{"formula": "Bi2Si2O7", "sg": "C2/m", "xc": "r²SCAN", "strongest IR peak position [cm-1]": 834, "absolute infrared intensity of the most intense band [km/mol]": 2528, "total IR intensity [km/mol]": 11799, "highest polar LO phonon frequency [cm-1]": 1107}
{"formula": "orthorhombic NaCu2O2", "sg": "Pnma", "xc": "r²SCAN", "vibrational free energy F_vib at T = 50 K [meV/atom]": 54, "vibrational free energy F_vib at T = 100 K [meV/atom]": 52, "vibrational free energy F_vib at T = 200 K [meV/atom]": 40, "vibrational free energy F_vib at T = 298 K [meV/atom]": 20, "vibrational free energy F_vib at T = 600 K [meV/atom]": -80, "vibrational free energy F_vib at T = 1000 K [meV/atom]": -270}
{"formula": "monoclinic Sn3IrS8", "sg": "C2/m", "case": "temperature: 600 K", "xc": "r2SCAN+rVV10", "ω at 50% κ_ph accumulation (100 nm grains) [cm-1]": 60, "ω at 90% κ_ph accumulation (100 nm grains) [cm-1]": 115}
{"formula": "cubic Ba2ZnRhO6", "sg": "Fm-3m", "case": "temperature: 600 K", "xc": "r²SCAN", "phonon frequency at which cumulative κ_lat reaches 50% of the total [cm-1]": 78, "phonon frequency at which cumulative κ_lat reaches 90% of the total [cm-1]": 398}
{"formula": "Ruddlesden–Popper Sr2FeO3F", "xc": "r2SCAN+U and HSE06", "highest polar LO phonon frequency [cm-1]": 677}
{"formula": "Sr6CdHf(BO3)6", "sg": "R-3", "case": "at 600 K", "xc": "r²SCAN", "force from third-order IFCs as % of that from second-order IFCs at classical thermal displacements": 20, "four-phonon scattering as a percentage of all scattering of heat-carrying phonons": 19, "100 × κ_C/(κ_P + κ_C)": 53}
{"formula": "Ba2RuH6", "sg": "Fm-3m", "xc": "r²SCAN", "E_f [eV/atom]": -0.7}
{"formula": "triclinic NiGa2Te4", "sg": "P1", "case": "temperature: 300 K", "xc": "r2SCAN+rVV10", "force from third-order IFCs as % of that from second-order IFCs at classical thermal displacements": 21, "four-phonon scattering as a percentage of all scattering of heat-carrying phonons": 10, "100 × κ_C/(κ_P + κ_C)": 2}